Task: estimate the DFT (r2SCAN) result for MgMnB4 (space group P6/mmm, hexagonal).
Answer: ε2 at 3 eV excluding the intraband (Drude) term 9.5 and ε2 at 5 eV excluding the intraband (Drude) term 8.0